Computed values

DFT-HSE06 run on cubic BN [F-43m], vacancy–hydrogen complex (V_B–H_i), most stable configuration of each charge state (remark: not checked against measurements) finished: (−/2−) CTL above the VBM = 2.55 eV, linear pressure coefficient of ε(-1/-2) − E_VBM = 4 meV/GPa, pressure coefficient of the depth of the (-1/-2) charge transition level below the conduction band edge = 0 meV/GPa
DFT-PBEsol run on wurtzite AlN with Li on 8.33% of the cation sites and Ti on 16.7% of the cation sites, stress-free, one quasi-random Al36Ti8Li4N48 cell (remark: the same calculation in r2SCAN+rVV10 missed its lab check) finished: high-frequency dielectric constant perpendicular to the c axis = 5.41, optical dielectric constant along the c-axis = 5.78
rev-vdW-DF2 on r²SCAN+rVV10 geometries run on Ir single atom + V_S(top) in free-standing GaS monolayer (remark: the same calculation in r2SCAN+rVV10 missed its lab check; the highest hop lies on one face, not in the crossing) finished: energy at the top of the pass-through barrier, relative to the atom far from the sheet = -2.15 eV, saddle-point energy for permeation through the sheet, relative to an adatom on the pristine sheet = 1.50 eV
PBE0-D3(BJ) on r²SCAN+rVV10 geometries run on phosphosilicate glass (P/Si molar ratio 0.125, simulated as Si32P4O74), one NH3 molecule (remark: not checked against measurements; the glass is a bond-switching model) finished: incorporation energy at the lowest-energy site (relative to the isolated gas species, negative if bound, median of 5 supercells) = -0.73 eV
DFT-r2SCAN run on underdense amorphous InGaZnO4 of density 4.75 g/cm³, O atom (bonded to 1 In and 3 Zn; 3.28 Å from the defect) at an O vacancy (charge 0; the missing O was bonded to 1 In, 1 Ga and 1 Zn; nearest metals In at 1.6 Å, Ga at 1.7 Å, Zn at 1.8 Å, In at 3.7 Å and Zn at 4.0 Å) (remark: such values missed their lab check; a learned potential made the glass) finished: ¹⁷O NMR quadrupolar coupling parameter C_Q = 1.80 MHz, EFG tensor asymmetry = 0.66
r²SCAN+rVV10//rev-vdW-DF2 run on reaction of Ti(C6H6)2(g) with Si2H6(g) to give TiSi2(s), 2 C6H6(g) and 3 H2(g) (remark: this method missed its lab check, putting depositions too far uphill) finished: electronic energy change of the reaction, ΔE = -1.93 eV, Gibbs free energy of reaction at 200 °C and 1 bar partial pressure of each gas = -3.57 eV, Gibbs free energy of reaction at 300 °C and 1 bar partial pressure of each gas = -3.88 eV, Gibbs free energy of reaction at 400 °C and 1 bar partial pressure of each gas = -4.21 eV
DFT-r2SCAN run on Rh, sulfur on a lattice site (remark: the same calculation in PBEsol missed its lab check) finished: P_min, lowest principal value of the elastic dipole tensor Pij (P > 0 for expansion) = 3.1 eV, second-largest principal component of the elastic dipole tensor (positive if the defect expands the lattice) = 3.1 eV, largest principal value of the elastic dipole tensor (positive for lattice expansion) = 5.4 eV
r²SCAN-D4//ωB97X-D3(BJ) run on dipolar dissociation (DD) channel e⁻ + AlHF → F⁻ + [AlH]⁺ + e⁻ (gas phase) (remark: not checked against measurements) finished: minimum energy thermochemically required for the reaction at 0 K = 10.28 eV
DFT-r2SCAN run on amorphous InGaO_x (In/Ga = 3/1), In atom (bonded to 6 O; 3.74 Å from the defect) at an O vacancy holding two H (charge +2; as one H on metal and a hydroxyl; the missing O was bonded to 1 In and 2 Ga; nearest metals Ga at 1.7 Å, Ga at 2.2 Å, In at 2.4 Å, In at 3.2 Å and Ga at 3.4 Å) (remark: such values missed their lab check, which had only other elements; a learned potential made the glass; includes a lasting rearrangement of the glass) finished: nuclear quadrupole interaction constant C_Q(¹¹⁵In) = -230 MHz, EFG tensor asymmetry = 0.51
rev-vdW-DF2 run on Cu(hfac)2 adsorbed on Al-terminated θ-CuAl2(001) precovered with 1.6 CH3CH(CH2)CH3 per nm², 1.83 nm² cell, hfac: hexafluoroacetylacetonate (remark: the surface itself rearranges; an adsorbed state may be short-lived; it may split as it lands; the layer has a lower arrangement that the search missed) finished: shortest adsorbate-surface Cu-Cu bond length = 2.39 angstrom, shortest adsorbate-to-substrate Cu–Al bond distance = 2.56 angstrom, shortest adsorbate-to-substrate O–Al bond distance = 1.76 angstrom, shortest adsorbate-to-substrate C–Al bond distance = 2.09 angstrom, shortest adsorbate-to-substrate F–Al bond distance = 2.32 angstrom, longest copper-oxygen bond length in the adsorbate = 2.20 angstrom
r²SCAN+rVV10 run on amorphous Na2Si2O5, reaction Si-O + H2O → Si-OH + H-O of one molecule with one Si-O bond, at one 1.67 Å bond picked for a low product, with the attacked Si bonded to 4 O, and the leaving O to 2 Si and 1 Na at angles of 92° and 150° to the bond, before the molecule comes (remark: a learned potential made the glass) finished: attacked-Si Bader charge = 3.20 e, net Bader charge on the departing O = -1.66 e
transition-state theory on r²SCAN+rVV10 run on otherwise H-covered 4H-SiC(000-1) with bilayer steps, reaction SiH3CH3(g) → SiH2CH3* + H* (dissociative adsorption) at two neighbouring atoms of a step's edge (bare Si and bare Si), 2.62 nm² cell (remark: this method missed its lab check on barriers; a barrierless path may exist; a spin crossing wasn't calculated; a structure isn't fully relaxed; its electronic state is in doubt) finished: decadic logarithm of the rate per available site in 1/s, from the gas phase over the barrier, at 1 Torr and 1100 °C = 3.0, decadic logarithm of the rate per available site in 1/s, from the gas phase over the barrier, at 1 Torr and 1350 °C = 3.0, decadic logarithm of the rate per available site in 1/s, from the gas phase over the barrier, at 1 Torr and 1600 °C = 3.1
transition-state theory on rev-vdW-DF2//r²SCAN+rVV10 run on bare Cu(111), reaction HfCp(NMe2)3 → C11H22HfN3* + H* (by C-H scission; HfCp(NMe2)3 = (cyclopentadienyl)tris(dimethylamido)hafnium) at a full inhibitor layer of methanethiol (bound by MeSH → CH3S* + ½ H2; 6.1 per nm²), 1.48 nm² cell, gas at 10 Pa (remark: not checked against measurements; assumes that the H is carried off; other bonds change too; the inhibitors move aside, over an unknown barrier; with estimated vibrations) finished: base-10 logarithm of the per-site net rate in s⁻¹ at 150 °C, assuming no competing reactions = -20.4, base-10 logarithm of the per-site net rate in s⁻¹ at 250 °C, assuming no competing reactions = -17.0, base-10 logarithm of the per-site net rate in s⁻¹ at 350 °C, assuming no competing reactions = -14.7
ωB97M-V//r²SCAN+rVV10 with a CCSD(T) cluster correction run on Ge(110) surface with Cl termination, reaction GeH4(g) + Cl* → GeH3* + HCl(g) (exchange with a surface group; the two bonds swap partners) at a surface Ge atom, surface supercell of 1.36 nm² (remark: not checked against measurements; a state may be no true minimum; includes the strain of a crowded layer) finished: reverse reaction barrier relative to the adsorbed product state = 0.48 eV
PBEsol ΔSCF on r²SCAN+rVV10 geometries run on pristine AlN(10-10), O atom (in ClMoO2; bonded to Mo) of reacted MoO2Cl2 (split into ClMoO2 (on Al and N) and Cl (on Al)), surface coverage 1.08 nm⁻² (remark: not checked against measurements; other products may be lower) finished: O 1s BE shift (reference: O attached to Mo in MoO2Cl2 vapor) = -3.09 eV
harmonic transition-state theory on rev-vdW-DF2 run on *AlHBr → *AlH + *Br on the Al/Sc-terminated Al3Sc(111) facet (remark: this method missed its lab check on barriers) finished: log10(kf/s⁻¹) at 200 °C = 10.4, log10(kf/s⁻¹) at 300 °C = 10.8, log10(kf/s⁻¹) at 400 °C = 11.1, log10 kb (s⁻¹ per site, unit coverages) at 300 °C = 10.2